## pristine RuAl (110) facet, surface Ru atom (bonded to 6 Al and 4 Ru, and to O and C of the adsorbate; 0.1 Å above the adsorbate-free surface's top heavy atom; one of 2 alike) beside reacted Mo(CO)6 (split into C5MoO5 (on Al and Ru) and CO (on Al and Ru)), coverage 1.00 per nm²
RPBE ΔSCF on r2SCAN+rVV10 geometries results
remark: its lab check passed, but had no case like this; other products may be lower
core-level Ru 3d5/2 binding-energy shift (relative to the substrate's own line): 0.21 eV